Simulation summary

Crystal & Symmetry & System & Method & Result \\
\hline
Pd5Ti3 & P4/mmm & W_Pd (next to 5 Pd and 5 Ti), 1/20 substitution & rMS-RPBEl & electronic DOS in a window of about ±0.4 eV centered on the Fermi energy 0.806 states/eV per atom \\
Co7Al & Fm-3m & Ga substituting for Co (next to 12 Co), 1 in 28 & r2SCAN meta-GGA & electronic DOS in a window of about ±0.4 eV centered on the Fermi energy 0.663 states/eV per atom; spin polarization around the Fermi energy -56.56 %; highest spin magnetic moment among all atomic sites 1.918 μB \\
Ga4Pd2PtBa & R-3m & Al_Ga (13-fold site), 1/16 substitution & r2SCAN meta-GGA & electronic DOS in a window of about ±0.4 eV centered on the Fermi energy 0.350 states/eV per atom \\
VAuAg2S4 & I-42m & neutral vanadium antisite on the gold site, 32 atoms per supercell & DFT-LDA & electronic DOS in a window of about ±0.4 eV centered on the Fermi energy 0.350 states/eV per atom; spin polarization around the Fermi energy 60.05 %; M_tot per cell 3.793 μB; highest spin magnetic moment among all atomic sites 2.079 μB \\
ordered IrGa0.2Al0.8 & P4/mmm & - & EV93 & electronic DOS in a window of about ±0.4 eV centered on the Fermi energy 0.372 states/eV per atom \\
1T-TiSe2 & P-3m1 & Hf substituting for Ti, 11.1% Hf & HLE17 & electronic DOS in a window of about ±0.4 eV centered on the Fermi energy 0.346 states/eV per atom \\
Ir4WTa3 & Pmmm & Ag_Ir (next to 4 Ir and 8 Ta), 1/16 substitution & r2SCAN meta-GGA & electronic DOS in a window of about ±0.4 eV centered on the Fermi energy 0.578 states/eV per atom \\
Mo5Ti2 & R-3m & Pb_Mo (site 2 of 3), 1/20 substitution & HSE06 hybrid DFT & electronic DOS in a window of about ±0.4 eV centered on the Fermi energy 0.636 states/eV per atom \\